crystal, space group, case, method, remark, result
koutekite (As2Cu5), -, "r²SCAN geometry, c < a < b setting", GGA-PBEsol, -, "(ρ₀λ)_a, constant mean free path 12.1 ×10⁻¹⁶ Ω m²; b-axis ρ₀λ figure of merit in the constant-mean-free-path approximation 13.5 ×10⁻¹⁶ Ω m²; ρ₀λ product along c (constant mean free path approximation) 14.5 ×10⁻¹⁶ Ω m²; ρλ product (constant mean free path, from the direction-averaged conductivity) 13.3 ×10⁻¹⁶ Ω m²"
pre-reaction complex of the gas-phase protolysis RhCl(CO)2 + CH3OH → Rh(CH3O)(CO)2 + HCl, -, singlet spin state, ωB97M-V//ωB97X-D3(BJ), not checked against measurements, enthalpy at 298 K with respect to the infinitely separated reactants -118.3 kJ mol⁻¹
an isolated pair of neutral Li and B atoms, -, "lowest electronic state found, relative to the separate atoms", scalar-relativistic MP2, not checked against measurements, interaction potential at an internuclear distance of 0.6 Å 35.65 eV; interaction potential at an internuclear distance of 0.7 Å 23.13 eV; interaction potential at an internuclear distance of 0.8 Å 16.01 eV; interaction potential at an internuclear distance of 0.9 Å 11.47 eV; interaction potential at an internuclear distance of 1 Å 8.214 eV; interaction potential at an internuclear distance of 1.1 Å 5.717 eV
H/Si(100)-(2×1) at one H per dimer atom, -, "reaction Si-H* + Hf(MeCp)2Me(OMe) → Si-Hf(MeCp)2Me* + MeOH (Hf(MeCp)2Me(OMe) = methoxo(methyl)bis(methylcyclopentadienyl)hafnium), cell footprint 1.18 nm²", HSE06-D3(BJ)//r²SCAN+rVV10, not checked against measurements, "reaction energy with the products still adsorbed, referenced to the separated reactants 0.31 eV; ΔE_rxn (separated reactants → separated products) 0.42 eV; product desorption energy 0.12 eV"
solid C12H26Br2N2Si (SMILES CC1C(C)N(C(C)(C)C)[Si](Br)(Br)N1C(C)(C)C), -, "P21/c molecular crystal, primitive cell of 4 formula units, disorder represented by an ordered model", PBE0-D4//rev-vdW-DF2, the same calculation in rev-vdW-DF2 missed its lab check on differences between like compounds, "ΔE_sub (static, no vibrations) 85.1 kJ mol⁻¹; sublimation enthalpy at 298 K, estimated as the static lattice energy magnitude minus 2RT 80.2 kJ mol⁻¹; ΔE_disp (D4 part of the static sublimation energy) 97.1 kJ mol⁻¹"
alpha-Al2O3, R-3c, "Se on O's site, net spin 1 μB at charge +3 and 0 μB at charge +2, in a metastable form at charge +3", r²SCAN, one charge is never the lowest (negative U); such energies were too low in their lab check, "E_em^vert (e⁻ capture, initial q = +3) 5.28 eV; E_opt (vertical), hole photoionization to the valence band from charge +3 1.87 eV"
am-SiO2 with a surface OH concentration of 4.1 per nm², -, "C atom (in a molecule with no bond to the surface; bonded to 2 H, O and C; C-O 1.44 Å, C-C 1.51 Å) of intact adsorbed (3-aminopropyl)triethoxysilane, coverage = 0.69/nm2", r²SCAN ΔSCF on r²SCAN+rVV10 geometries, "not checked against measurements; one small patch, and a learned potential made the glass; the surface is metastable, as it has a lower form", "core-level C 1s binding-energy shift (relative to C bonded to 2 H, O and C in gaseous APTES) 0.12 eV; initial-state part of the C 1s shift (relative to C bonded to 2 H, O and C in gaseous APTES) 0.86 eV; final-state (screening) part of the C 1s shift (relative to C bonded to 2 H, O and C in gaseous APTES) -0.74 eV"
bare C54-TiSi2(001), -, "Cl atom (bonded to Al, and to Ti of the surface; one of 3 alike) of intact adsorbed AlCl3, coverage 0.64 per nm²", r²SCAN ΔSCF on r²SCAN+rVV10 geometries, "its lab check passed, but had no case like this; the thin slab distorts; the surface is metastable, as it has a lower form; at best metastable, as a reacted form is lower; a bond of the surface opens", Cl 2p3/2 core-level binding energy relative to E_F (calibrated against one experimental peak) 199.28 eV
interstitial O atom beneath the tetragonal WSi2(112) surface with Si termination, -, "9.7 O/nm² adlayer (8 per cell), weakest-bound atom placed in its most stable position 2.15 to 4.3 Å beneath the surface, all others adsorbed", r²SCAN+rVV10 on rescaled rev-vdW-DF2 geometries, "the same calculation in rev-vdW-DF2 missed its lab check on pure metals; the layer reconstructs the surface, and other reconstructions may be lower", E_rel with respect to O_ads 4.67 eV
"NH2/NH-terminated amorphous Si3N4 (4.3 NH2/nm², 4.3 NH/nm²)", -, "reaction N-[C3H7Cl2Si]* + Hf(NMe2)4 → N-Hf(NMe2)3* + [C3H7Cl2Si]NMe2 (Hf(NMe2)4 = tetrakis(dimethylamido)hafnium) at a full inhibitor layer of trichloro(propyl)silane (bound by Si(nPr)Cl3 + H* → SiC3H7Cl2* + HCl; 2.6 per nm²), less one molecule per cell,, 1.16 nm² slab cell, gas phase at 10 Pa", transition-state theory on optB88-vdW//r²SCAN+rVV10, "not checked against measurements; a higher saddle may lie on the way; from a constrained structure, not a true saddle; its edge-sharing tetrahedra may be unusually reactive; one patch of a glass that a learned potential made; the slab has a lower form; with estimated vibrations", "lg(k/s⁻¹) for the reaction starting from the adsorbed state, 250 °C -19.8"
AlF3/α-AlF3(01-12) with one AlF3 unit added, -, "reaction Al* + 3 F* + Hacac(g) → AlF2(acac)(g) + HF(g) at the added Al atom (originally bonded to 5 F), simulation cell with a 1.92 nm² cross-section parallel to the surface", r²SCAN+rVV10, this method missed its lab check on which materials etch, overall energy of reaction per atom etched 2.32 eV
gas-phase ion-pair formation e⁻ + Al(acac) → Al⁺ + acac⁻ + e⁻, -, acac: acetylacetonato, B2GP-PLYP-D3(BJ)//ωB97X-D3(BJ), not checked against measurements, minimum energy thermochemically required for the reaction at 0 K 8.32 eV
aluminum arsenide, #216, "coherent (111) twin boundary, rotational twin, free-hole concentration 2×10²⁰ cm⁻³", r²SCAN, not checked against measurements, fault energy per unit area 11.5 mJ/m²
gas-phase dissociative electron attachment e⁻ + MoCl3(OiPr) → MoCl2(OiPr) + Cl⁻, -, -, B2GP-PLYP-D3(BJ)//ωB97X-D3(BJ), not checked against measurements, minimum energy thermochemically required for the reaction at 0 K -0.02 eV
amorphous Ga-Zn oxide (Ga:Zn = 5:1), -, "Zn atom (bonded to 3 O; to 4 O without the defect; 3.30 Å from the defect) at interstitial H (charge -1; as H on metal; nearest metals Ga at 1.5 Å, Ga at 1.8 Å, Ga at 3.0 Å, Ga at 3.1 Å and Ga at 3.2 Å)", LAK on r²SCAN geometries, such values missed their lab check; a learned potential made the glass; usually not the lowest form at this charge, ⁶⁷Zn quadrupolar coupling constant C_Q 44.0 MHz
substitutional Cu on one Si site 5.6 Å below the Si-terminated ZrSi2(021) surface, -, axes c < a < b, rev-vdW-DF2, "run without spin, though it may be magnetic", perpendicular height of copper measured from the outermost atoms of the clean surface -5.61 Å; Cu displacement from the ideal lattice site 0.06 Å; r(Cu–nearest Si) 2.33 Å; r(Cu–nearest Zr) 2.75 Å; q_Bader(Cu) -0.73 e; largest host-lattice atomic displacement u_max 0.21 Å
4H-silicon carbide, -, "P_{C}-V_{C}, 4H polytype, charge 0, spin 1/2, on the hexagonal site of C and the quasi-cubic site of C, about Cs symmetry, nucleus: Si with 4 C at 1.88 to 1.90 Å, 3.11 Å from the atom with the most spin, mean of 2 alike", r²SCAN on HSE06 geometries, "this charge is never the stable one; rough, as it's sensitive to the k-mesh; the isotropic part lacks core polarization", isotropic part of the ²⁹Si hyperfine tensor -11.1 MHz; b(²⁹Si) (A∥ = a + 2b) -2.42 MHz
gaseous NbCl4(NHMe)⁺, -, "doublet, cation of: tetrachloro(methylamido)niobium", ωB97X-D3(BJ), the ion is at best metastable, Hirshfeld charge of the niobium atom 0.82 e; Hirshfeld charge on each Cl atom -0.04 e; Hirshfeld charge on the methylamido ligand 0.30 e; unpaired spin population on niobium from Hirshfeld analysis 0.01; Hirshfeld spin population per Cl atom 0.01; Hirshfeld spin population on the methylamido ligand 0.93
an N vacancy near the interface of Si3N4 on the polar faces of GaN, -, "4.0 Å into the amorphous Si3N4 from interface 2, the N face, (000-1), of GaN against Si3N4, at a site bonded to 3 Si", TASK, one site in one model; not converged with the cell's size; the same calculation in HSE06 missed its lab check, energy of the +3/+1 transition level relative to the valence-band edge of GaN 1.32 eV
Cu, Fm-3m, interstitial C at the intrinsic stacking fault on (111), r²SCAN, -, Bader charge on C at the most stable fault site -1.00 e; nearest-neighbour distance of C at the lowest-energy site in the fault 1.908 Å; carbon Bader net charge away from the fault (bulk-like site) -1.01 e; shortest interatomic distance to C at a site far from the fault 1.905 Å; relaxation volume far from the fault 9.6 Å3
zincblende zinc sulfide, -, "H_{i}-H_{i}, lowest-energy configuration for each charge state", HSE, the pair may not be bound; not checked against measurements, "algebraically smallest eigenvalue of P_ij, the elastic dipole tensor, in the +2 charge state with E_F at the valence-band edge (positive if the crystal expands) 12.7 eV; second-largest principal value of the elastic dipole tensor P_ij at q = +2 with the Fermi level at the valence band edge (positive sign for expansion) 13.0 eV; P_max(q = +2, E_F = E_VBM), largest eigenvalue of the elastic dipole tensor (positive = expansion) 16.1 eV"
one Sc atom on freestanding graphene with a single C vacancy surrounded by 3 substitutional N atoms in place of its rim atoms, -, -, HSE06+rVV10 on r²SCAN+rVV10 geometries, the same calculation in r2SCAN+rVV10 missed its lab check; the saddle is unconfirmed; an electronic state is unsure, penetration transition-state energy vs. free atom -3.25 eV; energy of the penetration transition state referenced to the adatom on the pristine sheet -2.05 eV
"AlN(10-10) with all top-layer Al and N atoms singly terminated by OH and H, respectively", -, "etch step *Al + *OH + HBr(g) → *Al-Br + H2O(g) (HBr turning OH into H2O), computational cell spanning 0.93 nm² in the surface plane", rev-vdW-DF2//r²SCAN+rVV10, "not checked against measurements; a barrierless path may exist; a higher saddle may lie on the way; the saddle covers only a later part of the step; the surface is metastable, as it has a lower form", energy barrier measured from the path's initial state 0.74 eV; barrier height relative to the separated reactants -0.05 eV
reaction Rh(acac)3* + H* → Rh(acac)2* + Hacac* on Si-terminated MnP-type RhSi(011) (axes b < a < c), -, "Hacac: acetylacetone (enol), acac: acetylacetonate", optB88-vdW//rev-vdW-DF2, "the same calculation in rev-vdW-DF2 missed its lab check; the path may rise further; only an estimate, as no saddle converged", barrier height from the separately adsorbed reactants 0.91 eV
amorphous In-Ga oxide (In:Ga = 1:5), -, "Ga atom (bonded to 5 O at 1.90 to 1.98 Å), defect-free, quenched sample 2", r²SCAN, such values missed their lab check; a learned potential made the glass, ⁷¹Ga quadrupole coupling C_Q (eQV_zz/h) 22.8 MHz; η (EFG) 0.55
In2O3 (amorphous), -, "reaction In-O + H2O → In-OH + H-O of one molecule with one In-O bond, at one representative 2.23 Å In–O bond, attacked In coordinated by 6 O, leaving O by 4 In at 101°, 103° and 114° to that bond", PBE0-D3(BJ) on r²SCAN+rVV10 geometries, "barely checked against measurements; a learned potential made the glass; other bonds change too; probably about 0.2 eV too low, to judge by coupled cluster on molecules; the search is unsure in glasses with a metal; includes the molecule's move from another atom, where it may react more easily", activation barrier ΔE‡ referenced to the molecule's most stable precursor state at the bond 1.20 eV
amorphous In-Ga-O with In:Ga = 3:1, -, "In atom (bonded to 5 O; 3.20 Å from the defect) at an O vacancy holding one H (charge +1; as H on metal; the missing O was bonded to 4 In; nearest metals In at 2.0 Å, In at 2.4 Å, In at 2.5 Å, In at 2.6 Å and In at 3.2 Å)", LAK on r²SCAN geometries, "such values missed their lab check, which had only other elements; a learned potential made the glass", C_Q (e²qQ/h) of ¹¹⁵In 186 MHz
"Mo(NH)Cl4_ads + H_ads → Mo(NH)Cl3_ads + HCl_ads on Mo2N(001) (β phase, Mo/N-terminated)", -, -, r²SCAN+rVV10//rev-vdW-DF2, "the same calculation in rev-vdW-DF2 missed its lab check; close to its periodic image, so may depend on the cell's size; only an estimate, as no saddle converged", barrier height from the separately adsorbed reactants 3.16 eV
gold, #225, fully relaxed (001)[110] shear deformation, r²SCAN, -, length of the most stretched Au–Au bond at 0% shear strain 2.917 Å; length of the most stretched Au–Au bond at 1.4% shear strain 2.932 Å; length of the most stretched Au–Au bond at 3.5% shear strain 2.957 Å; length of the most stretched Au–Au bond at 7% shear strain 3.007 Å
a free-standing (001) film of 6 cation layers cut from polar orthorhombic (Pca21) ZrO2, -, "polar axis c, with 4 H2O taken up on each face and 1 × (H⁺ taken off on the positive face and H⁺ added on the negative face) per 27 Å² cell", HSE06 on r²SCAN+rVV10 geometries, not checked against measurements; some molecules are loosely bound and turn easily; sensitive to the arrangement of H; the k-mesh can miss a band edge, "EA (bulk band edge, positive polar face) 1.86 eV; bulk-referenced electron affinity (negative polarization face) 1.97 eV"
gaseous MoO2Cl(OtBu), -, name: (tert-butoxo)chlorodioxomolybdenum, ωB97M-V//ωB97X-D3(BJ), -, O 2p character of the orbital vacated on vertical ionization 62 %; C 2p character of the orbital vacated on vertical ionization 25 %; Cl 3p character of the orbital vacated on vertical ionization 6 %; H 1s character of the orbital vacated on vertical ionization 4 %; r.m.s. radius of the orbital that loses an electron on vertical ionisation 2.0 Å
surface reaction CH2C(O)CHCCH_ads → CH2C(O)CHC_ads + CH_ads over Mo(110), -, -, harmonic transition-state theory on optB88-vdW//rev-vdW-DF2, the same calculation in rev-vdW-DF2 missed its lab check on barriers, log10 k_fwd (s⁻¹) at 200 °C 4.0; log10 k_fwd (s⁻¹) at 300 °C 5.7; log10 k_fwd (s⁻¹) at 400 °C 6.9; base-10 logarithm of the per-site reverse rate constant in s⁻¹ at 300 °C and unit coverages 2.4